Task: estimate the DFT-PBEsol result for a neutral Pt-site vacancy (next to 10 Pt and 2 Rh) in Rh2Pt7 [P-31m] (rhodium-rich, 27 atoms/cell).
Answer: formation energy E_f 1.02 eV

Q: What does DFT-HSE06 give for a neutral Sn-site vacancy in La2SnGe2 [P4/mbm] (30-atom simulation cell, with respect to the elemental phases) (remark: doubtful: it includes the strain energy of another functional's geometry)?
A: The formation energy E_f is 1.02 eV.

Q: What does SevenNet-0 (machine-learned potential) give for a neutral Zr-on-Cu antisite in ZrNi4Cu [F-43m] (24-atom cell, from the pure elements)?
A: The formation energy E_f is -0.67 eV.

Task: estimate the vdW-DF2 result for a neutral Sn antisite on the Au site (4-fold site) in BaAu2AlSn [P4/nmm] (30-atom simulation cell, with respect to the elemental phases) (remark: doubtful: it includes the strain energy of another functional's geometry).
Answer: formation energy E_f 1.42 eV

Q: What does r²SCAN+SOC give for a neutral Pt-site vacancy (next to 6 Te) in Pt5Se6Te4 [P-1] (30-atom simulation cell, with respect to the elemental phases) (remark: doubtful: it includes the strain energy of another functional's geometry)?
A: The formation energy E_f is 2.19 eV.

Q: What does DFT-PBEsol give for a neutral As antisite on the Al site (site 1 of 3) in GaAlAsSb [P1] (36-atom simulation cell, with respect to the elemental phases)?
A: The formation energy E_f is 1.81 eV.

Q: What does AM05 give for a neutral Ge-site vacancy (site 2 of 3) in IrGe2 [C2/m] (germanium-rich, 36 atoms/cell) (remark: doubtful: it includes the strain energy of another functional's geometry)?
A: The formation energy E_f is 2.14 eV.

Task: estimate the DFT-PBEsol result for a neutral Fe-site vacancy (next to 8 Fe, 2 Ni, 1 Pd and 1 Pt) in Fe9PtPdNi [Pm] (24-atom simulation cell, with respect to the elemental phases).
Answer: formation energy E_f 1.80 eV

Task: estimate the DFT-PBEsol result for a neutral Be-on-As antisite in K4BeAs2 [R-3m] (49-atom cell, from the pure elements).
Answer: formation energy E_f 4.56 eV

Task: estimate the r²SCAN+D4 result for a neutral Cu-site vacancy in CaCu2Al [P6_3/mmc] (32-atom simulation cell, with respect to the elemental phases).
Answer: formation energy E_f 0.96 eV

Q: What does PET-OMat-S (machine-learned potential) give for a neutral C-site vacancy (site 2 of 2) in Si5C3 [I-42m] (carbon-rich, 40 atoms/cell)?
A: The formation energy E_f is 0.00 eV.

Task: estimate the PET-OMat-S (machine-learned potential) result for a neutral Al vacancy (next to 2 P and 2 Sb) in Al3P2Sb [Imm2] (54-atom cell, from the pure elements).
Answer: formation energy E_f 2.61 eV

Q: What does OFR2 give for the neutral Ca self-interstitial in Ca2Ir3O8 [R-3m] (26-atom simulation cell, with respect to the elemental phases) (remark: doubtful: it includes the strain energy of another functional's geometry)?
A: The formation energy E_f is -2.67 eV.

Q: What does DFT-HSE06 give for a neutral S-site vacancy in HfSnS2 [R-3m] (36-atom simulation cell, with respect to the elemental phases) (remark: doubtful: it includes the strain energy of another functional's geometry)?
A: The formation energy E_f is 3.62 eV.

Task: estimate the DFT-r2SCAN result for a neutral Rh-site vacancy (next to 4 Pt, 4 Rh and 4 V) in VRh2Pt [Ama2] (32-atom simulation cell, with respect to the elemental phases).
Answer: formation energy E_f 1.98 eV

Task: estimate the SevenNet-0 (machine-learned potential) result for a neutral B interstitial in Mg3Y3AuAgCu [P3] (27-atom simulation cell, with respect to the elemental phases).
Answer: formation energy E_f 0.46 eV

Task: estimate the MACE-MPA-0 (machine-learned potential) result for a neutral He interstitial in Pd3SbO8 [R-3m] (24-atom cell, from the pure elements).
Answer: formation energy E_f 0.16 eV

Task: estimate the SevenNet-l3i5 (machine-learned potential) result for a neutral C antisite on the N site in Sc4CN [P2/m] (24-atom simulation cell, with respect to the elemental phases).
Answer: formation energy E_f 2.56 eV

Task: estimate the PET-OMAD-S (machine-learned potential) result for a neutral Ga-site vacancy in CuZn2GaSe4 [R3m] (32-atom simulation cell, with respect to the elemental phases).
Answer: formation energy E_f -0.05 eV

Task: estimate the DFT-HSE06 result for a neutral O-site vacancy (next to 3 Mn and 1 Ni) in inverse spinel nickel manganite [Imma] (28-atom simulation cell, with respect to the elemental phases) (remark: doubtful: it includes the strain energy of another functional's geometry).
Answer: formation energy E_f 2.74 eV

Task: estimate the DFT-PBEsol result for a neutral P vacancy (site 2 of 3) in Nb8As3P5 [Cmm2] (32-atom cell, from the pure elements).
Answer: formation energy E_f 4.59 eV

Task: estimate the SevenNet-l3i5 (machine-learned potential) result for a neutral O vacancy (next to 4 Cd and 1 Sn) in Cd4HfSnO8 [P2/m] (28-atom cell, from the pure elements).
Answer: formation energy E_f 3.63 eV

Task: estimate the DFT-PBEsol result for a neutral Si-site vacancy (4-fold site) in Si6C5Ge [C222] (48-atom simulation cell, with respect to the elemental phases) (remark: doubtful: the cell isn't fully relaxed).
Answer: formation energy E_f 6.02 eV

Task: estimate the PET-MAD-S 1.6 (machine-learned potential) result for a neutral Cu-site vacancy (6-fold site) in MgCu5 [F-43m] (copper-rich, 48 atoms/cell).
Answer: formation energy E_f 0.95 eV

Q: What does DFT-PBEsol give for a neutral W antisite on the Nb site in NbW3 [P4_2/mmc] (niobium-rich, 32 atoms/cell)?
A: The formation energy E_f is 0.01 eV.

Q: What does DFT (LDA) give for the neutral Nb self-interstitial in ScAlNb2O8 [Cm] (36-atom simulation cell, with respect to the elemental phases) (remark: doubtful: it includes the strain energy of another functional's geometry)?
A: The formation energy E_f is 1.83 eV.

Q: What does DFT-PBEsol give for a neutral Cu antisite on the Co site in CoNi3Cu4 [P4mm] (32-atom simulation cell, with respect to the elemental phases)?
A: The formation energy E_f is -0.22 eV.

Task: estimate the DFT-HSE06 result for a neutral Mo-site vacancy (site 2 of 4) in Mo4C3 [R3m] (molybdenum-rich, 28 atoms/cell) (remark: doubtful: it includes the strain energy of another functional's geometry).
Answer: formation energy E_f 2.01 eV

Task: estimate the DFT-PBEsol result for a neutral P-site vacancy (site 3 of 3) in In6P3As2Sb [Pm] (24-atom simulation cell, with respect to the elemental phases).
Answer: formation energy E_f 2.37 eV

Task: estimate the DFT-HSE06 result for a neutral Ta-on-Ge antisite (site 1 of 2) in ScGe2TaO8 [I-4] (24-atom cell, from the pure elements).
Answer: formation energy E_f -2.23 eV

Q: What does OFR2 give for a neutral Sn antisite on the Se site in Sc4SnC2Se [P-6m2] (32-atom simulation cell, with respect to the elemental phases) (remark: doubtful: it includes the strain energy of another functional's geometry)?
A: The formation energy E_f is 3.86 eV.

Q: What does DFT-PBEsol give for a neutral B interstitial in V6IrAu [Pm-3] (32-atom cell, from the pure elements)?
A: The formation energy E_f is 1.70 eV.